- Nb₂Mn₃Si [P6₃/mmc]: DFT-r2SCAN density 7.751 g/cm³, mean distance to the nearest neighbour 2.542 Å, lattice constant a 4.872 Å, lattice constant c 7.895 Å, mean distance from Si to its 6 nearest neighbours 2.441 Å
- La5IrGa2 [Pbam], neutral La vacancy (next to 1 Ir), 32-atom cell: DFT-r2SCAN density of states within about 0.4 eV of the Fermi level 0.942 states/eV per atom
- Au₂Cu₃ (0001) [R3̄m], film thickness 7.1 Å: HSE12 (remark: doubtful: it includes the strain energy of another functional's geometry) surface energy 1.22 J/m²; vs expt.: Cu0.6Au0.4 (alloy): mean surface energy 0.93 J/m² (1123 K)
- β-LiSn (001) [I4₁/amd], film thickness 17.1 Å: PET-MAD-S 1.6 (machine-learned potential) surface energy 0.66 J/m²
- Y₄Ge₂N [I4/mmm], Si atom occupying a Ge lattice site (Si_Ge), 1 out of 10: r2SCAN+SOC density of states within about 0.4 eV of the Fermi level 0.577 states/eV per atom
- CsSnF2Br [Cm]: DFT (LDA) theoretical smallest direct gap 2.860 eV
- Pt₄Cu₃ (100) [I4/mmm], film thickness 6.8 Å: DFT-r2SCAN work function 4.81 eV
- Ta₂W₃, slab model of the (001) surface, approx. thickness: 8 Å, orientation: {100} (parent cubic basis): DFT-PBEsol work function 4.22 eV
- MgMnGe (100) [P4/nmm], film thickness 5.7 Å: r2SCAN+rVV10 (remark: doubtful) work function 4.25 eV
- CrFe₂Pd₈ (100) [C2/m], film thickness 13.2 Å: DFT-r2SCAN (remark: not the ground state) theoretical band gap 0.00 eV
- HfPd₂Cu [P4/mmm], neutral vacancy on the Pd sublattice (V_Pd), 32-atom supercell, referenced to the pure elements: DFT-PBEsol formation energy 2.53 eV
- NaGeSb (101̄0) [P6₃mc], film thickness 7.0 Å: DFT-r2SCAN theoretical band gap 0.48 eV
- CaPt₂ [P6₃/mmc]: OFR2 density of states within about 0.4 eV of the Fermi level 0.548 states/eV per atom
- ScZr₂As [Cmcm], P atom occupying an As lattice site (P_As), 1 out of 6: DFT-r2SCAN lattice constant a 3.602 Å, lattice constant b 10.63 Å, lattice constant c 8.720 Å, mean distance from the doped site to its 9 nearest neighbours 2.810 Å, change in volume per atom -0.749 %
- ordered ZnSe₀.₅Te₀.₅ [P3m1], neutral antisite Te on the Se sublattice (Te_Se), 36 atoms/cell: DFT (LDA) theoretical widest gap near the Fermi level 0.429 eV, theoretical gap between filled and empty levels 0.429 eV; vs expt.: undoped ZnSe0.5Te0.5 (alloy, F-43m): band gap 2.12 eV
- quaternary Heusler TiFeCoSn (110), film thickness 6.3 Å: r2SCAN+rVV10 (remark: doubtful) magnetic moment 0.79 μB per atom